{"compound": "α-cristobalite SiO2(101) with 2.4 OSiMe3 and 2.4 OH per nm²", "system": "C atom (in CO2; bonded to 2 O, and to C of the surface) of reacted CO2 (turned into C2H3O2 (with CH3 from the slab, on Si)), coverage 0.61 per nm²", "method": "HSE06 ΔSCF on r2SCAN+rVV10 geometries", "remark": "its lab check passed, but had no case like this; one of several forms of this termination; other products may be lower; less sure, as electrons probably drifted into a level that the hole pulls down", "C 1s binding energy (referenced to the vacuum level of the adsorbate-free surface, calibrated to one measured line) [eV]": 294.34}